[r²SCAN+rVV10, from the Fermi surface] Hf2NCl2 [P-3m1]: direction-averaged plasma frequency = 4.56 eV
[r2SCAN] Ac4PtTl12 [Im-3m, No. 229]: D_calc = 11.77 g/cc, energy above the convex hull of competing phases = 41 meV per atom, E_coh = 3.02 eV/atom, density of states at the Fermi level = 0.39 per eV per atom
[r²SCAN+rVV10] SnSe [Cmc21]: D_calc = 6.04 g/cc, energy above the convex hull of competing phases = 8 meV per atom, E_coh = 3.55 eV/atom; vs experiment: SnSe (Pnma): density 6.18 g/cm³ (theoretical (fully dense) density), cohesive energy 619 kJ/mol (heats of formation)
[HSE06] CsP2PdTl [Cmcm, No. 63]: computed minimum vertical gap between the valence and conduction bands = 1.14 eV
[r²SCAN+rVV10] O3PbTe [P21/c, No. 14]: D_calc = 7.39 g/cc, energy above the convex hull of competing phases = 43 meV per atom, E_coh = 4.05 eV/atom; vs experiment: O3PbTe (cubic): density 7.39 g/cm³ (directly measured density)
[the Wannier-Mott model (on r²SCAN's masses and permittivity)] ClHg [I4/mmm, No. 139]: Wannier exciton Bohr radius aX = 2.7 angstrom, Eb (Wannier-Mott) = 0.568 eV
[r²SCAN+rVV10] BiOBrCl2 [C2/m]: total magnetic moment per atom = 0.00 μB per atom
[HSE06] GaInO3 [R3m, No. 160]: total magnetic moment per atom = 0.00 μB per atom
[r²SCAN+rVV10] Cl2HK [I4/mcm, No. 140]: D_calc = 2.04 g/cc, energy above the convex hull of competing phases = -21 meV per atom, E_coh = 2.97 eV/atom
[r2SCAN] FeSi-type CoGe: formation energy = -0.02 eV/atom
[crystal optics for second-harmonic generation (r²SCAN's bands, shifted to HSE06's gap)] Sr2(BH4)I3 [P3m1], wavelength: 1064: birefringence Δn at 1064 nm = 0.007
[r²SCAN, for the best-conducting or the mean polarisation] CaIn7Sn [Fmm2, No. 42]: energy of the lowest-lying plasmon mode for the most conducting or the mean polarization = 11.57 eV
[rev-vdW-DF2] Cl2Rb3 [R-3m, No. 166]: total magnetic moment per atom = 0.00 μB per atom
[r2SCAN] ClOSW [C2, No. 5]: average volume per atom = 20.3 Å³ per atom
[r2SCAN] AsGaPd4Pt [P4/mmm, No. 123]: computed band gap Eg = 0.00 eV
[r²SCAN+rVV10] Ge7Pb2Te9 [P31m, No. 157]: D_calc = 6.61 g/cc, energy above the convex hull of competing phases = 40 meV per atom, E_coh = 3.30 eV/atom